We ran r²SCAN on MnP$_{2}$W (P6$_{3}$/mmc) and found that its net magnetic moment is 0.00 μB per atom.